Computed values

| compound | case | method | remark | initial-state Cu 2p binding-energy shift from the perfect crystal (mean over 4 atoms 2.6 Å from the defect's centre) [eV] | initial-state Cu 2p binding-energy shift from the perfect crystal (mean over 3 atoms 3.4 Å from the defect's centre) [eV] | initial-state Cu 2p binding-energy shift from the perfect crystal (one atom 3.5 Å from the defect's centre) [eV] | initial-state Cu 2p binding-energy shift from the perfect crystal (mean over 2 atoms 3.9 Å from the defect's centre) [eV] |
|---|---|---|---|---|---|---|---|
| cuprite (cuprous oxide) | substitutional Zn on the Cu site neighboring substitutional Zn on the Cu site, charge state 0 | r2SCAN | such values missed their lab check, which had only other elements | -0.14 | -0.01 | -0.01 | 0.03 |